First-principles data

Crystal; Symmetry; Method; Result
NpSr₂NaTe₄; #10; r2SCAN+rVV10; "distance between the nearest neptunium and tellurium atoms 3.15 Å; distance between the nearest sodium and tellurium atoms 3.20 Å; distance between the nearest strontium and tellurium atoms 3.28 Å"
Sr6Al2Sn; Immm; DFT (r2SCAN); total ms (with SOC) 0.88 μB per formula unit
Sc6Ga2O; Fm-3m; DFT (r2SCAN); "magnetic moment at the Sc site 0.28 μB; magnetic moment at the Ga site -0.06 μB"
C16H8Cl3Cu2N4S4Se4; P-1; r2SCAN+rVV10; "real dielectric function ε1(633 nm) 6.2; imaginary part of the relative permittivity at 633 nm 1.7"